DFT results

According to LAK on r2SCAN geometries, an O atom (bonded to 1 Ga and 3 Zn; 3.48 Å from the defect) at interstitial H (charge +1; as a hydroxyl; nearest metals Ga at 2.6 Å, In at 2.8 Å, Ga at 2.9 Å, Zn at 3.0 Å and Zn at 3.4 Å) in low-density amorphous InGaZnO₄ (4.75 g/cm³) (remark: such values missed their lab check; a learned potential made the glass) has a nuclear quadrupole coupling constant C_Q of ¹⁷O of -1.51 MHz.
According to r2SCAN-D4//ωB97X-D3(BJ), the reactant adduct in the vapor-phase ligand-exchange step Al(CH₃)₂Cl + AlH₃ → AlH(CH₃)₂ + AlH₂Cl (singlet) (remark: not checked against measurements) has a ΔH(298 K) relative to separated reactants of -118.9 kJ mol⁻¹.
At the ωB97X-D3(BJ) level, the gas-phase oxidative addition Rh(acac) + Si2H6 → Rh(SiH3)2(acac) (acac: acetylacetonate) (remark: a ground state's spin is unsure; a species has a lower, rearranged form; the bond is only partly broken in the product) shows a ΔSr(T = 298 K, P = 1 bar) of -179.3 J/(mol K) and a ZPE contribution to the enthalpy of reaction of 8.3 kJ mol⁻¹.
At the r2SCAN level, LuCu2Si2 in I4/mmm (r2SCAN structure) shows a Fermi velocity averaged over the Fermi surface of 8.76 ×10⁵ m/s.
According to HSE06, a regular Al-O bond near the interface of amorphous Al2O3 on amorphous InGa3Zn2O8 (1.9 Å into the amorphous Al2O3 from interface 1, total charge 0, reaction: Al-O + H2 → Al-H + H-O) (remark: one path at one site in one model; not checked against measurements) has an EIS − E(site⁰) − E(H₂, gas) of 1.71 eV, a transition-state energy relative to the isolated neutral site and gas-phase H₂ of 2.55 eV and an EFS relative to neutral site + H₂(g) of 2.43 eV.
At the optB88-vdW//r2SCAN+rVV10 level, an inhibitor layer of pyrrole (bound by pyrrole → C4H4N* + ½ H2) on bare Mo(110) surface (1.54 nm² cell) (remark: r2SCAN+rVV10 missed its lab check on layers' densities and losses; the full layer is unfavourable at 200 °C and 100 Pa) shows a coverage-dependent reaction energy per added molecule (3.9 to 4.6 molecules per nm²) of -0.16 eV and a coverage-dependent reaction energy per added molecule (4.6 to 5.2 molecules per nm²) of -0.01 eV.
At the ωB97M-V/C-PCM//B3LYP-D4 level, the aqueous cleavage of the Hf-O bond of Hf(OH)3-OTi(OH)3 (a cluster model of doped or mixed HfO2) by F⁻ (3 further explicit waters, etchant at 1 mol/L, an alternative to the lowest path found, a path on which the metal first binds the new group) (remark: this method missed its lab check; the metal has fewer neighbors than in many solids, so may react far more easily than its film; the metal may hold too few waters; ωB97M-V's barriers on metals are below measured ones; forms with a further bridge, which can be much lower, were left out) shows a ΔG‡(25 °C, largest rise from reactants or any earlier minimum) of 90.2 kJ mol⁻¹.
At the HSE06 + Boltzmann transport with a constant mean free path level, β-Ta₂H (r2SCAN structure, axes a < b < c) (remark: not checked against measurements) shows a three-axis-averaged transverse orbital Δρ/ρ(0) at Bℓ = 100 T nm (ℓ the mean free path) of 0.47 %, a three-axis-averaged transverse orbital Δρ/ρ(0) at Bℓ = 1000 T nm (ℓ the mean free path) of 18 %, a longitudinal orbital MR ratio [ρ(B) − ρ(0)]/ρ(0) at Bℓ = 100 T nm, three-axis mean of 0.17 % and a longitudinal orbital MR ratio [ρ(B) − ρ(0)]/ρ(0) at Bℓ = 1000 T nm, three-axis mean of 7.4 %.
At the DD-PBE0 on HSE06 geometries level, interstitial O next to interstitial O in beta-Ga2O3 in C2/m (charge +1, spin 1/2, about C1 symmetry, nucleus: O with 1 O at 1.43 Å and 2 Ga at 1.89 to 1.94 Å, 2.46 Å from the atom with the most spin) (remark: this charge is never the stable one) shows an isotropic ¹⁷O hyperfine constant A_iso of -2.46 MHz, an axial component of the ¹⁷O hyperfine tensor, (A∥ − A_iso)/2 of -2.79 MHz, a ¹⁷O quadrupole coupling constant of -15.5 MHz and a net spin within the atom's Voronoi cell of 0.012 electrons.
At the r2SCAN level, the Pd vacancy on the Pd/Si-terminated (112̄1) surface of Fe₂P-type Pd₂Si (top atoms shifted to the lowest form found in the cut's own cell) (remark: not checked against measurements; the crystal distorts easily, so it may depend on the cell) shows a 300 °C effective formation energy referred to the bulk crystal at stoichiometry of 0.67 eV.
At the r2SCAN level, a Zn atom (bonded to 5 O; to 4 O without the defect; 3.89 Å from the defect) at an O vacancy holding one H (charge +1; as H on metal; the missing O was bonded to 1 In, 1 Ga and 2 Zn; nearest metals Zn at 1.9 Å, Ga at 1.9 Å, In at 2.2 Å, Zn at 2.4 Å and In at 3.4 Å) in amorphous oxide with a metal composition of In:Ga:Zn = 1:1:2 (remark: not checked against measurements; a learned potential made the glass; without the cell's charged background, about 0.2 eV higher per unit of positive charge; with the core hole its sign may differ) shows a Zn 1s binding energy shift in the initial-state approximation, relative to the Zn mean in the pristine film of 0.09 eV and a ΔEB(Zn 1s, initial state) with respect to the same site in the defect-free cell of -0.09 eV.
At the scalar-relativistic r2SCAN level, a two-atom system of uncharged Ca and Pt in free space (lowest electronic state found, spin-unrestricted) shows a mean-square total spin ⟨S²⟩ at a distance of 0.3 Å of 2.01, a mean-square total spin ⟨S²⟩ at a distance of 0.35 Å of 2.01, a mean-square total spin ⟨S²⟩ at a distance of 0.4 Å of 2.01, a mean-square total spin ⟨S²⟩ at a distance of 0.45 Å of 2.02, a mean-square total spin ⟨S²⟩ at a distance of 0.5 Å of 2.01 and a mean-square total spin ⟨S²⟩ at a distance of 0.6 Å of 2.00.